Calculated properties

formula	symmetry	theory	result
AlSiS3	P-31m	r²SCAN+rVV10	effective hole mass parallel to the ab plane 2.2 m_0; c-axis hole effective mass 1.1 m_0
intermetallic Mg2Ag3Ga8	C2/m, no. 12	DFT (r2SCAN)	Re ε_r at 633 nm wavelength -20; ε_2 at 633 nm 30
intermetallic Ti3VZn4	Pmmm, no. 47	DFT (r2SCAN)	Ti 3d PDOS at E_F (states/eV/Ti atom) 0.80; V 3d PDOS at E_F (states/eV/V atom) 0.68; Zn 3d PDOS at E_F (states/eV/Zn atom) 0.014
CdRuO4 (cadmium ruthenium oxide)	P2/c, no. 13	DFT (r2SCAN)	energy above the hull (EAH) 77 meV per atom; cohesive energy E_c 4.16 eV/atom; theoretical density 6.24 g/cc